Cu2PdCl4 [C2/m] by r2SCAN+rVV10 => cell volume per atom 20.5 A^3/atom
Co3NTe [#227] by GGA-PBEsol => cell volume per atom 12.1 A^3/atom
Mo2Sm2O7 [#88] by r2SCAN+U => cell volume per atom 12.9 A^3/atom
Bi2Pb5O8 [#1] by r2SCAN+rVV10 => cell volume per atom 20.0 A^3/atom